DFT results

CaMg2Sn2 (space group I4/mmm)
functional: r²SCAN
G-modulus: 9.3 GPa
tensile modulus: 26.1 GPa
Poisson's ratio (μ): 0.40
ρ: 4.02 g/cm3
modulus of hydrostatic compression: 43.5 GPa
Ranganathan–Ostoja-Starzewski anisotropy index: 13

BaAl$_2$TeO$_6$ (space group C2/c)
functional: HSE06
computed bandgap energy: 4.66 eV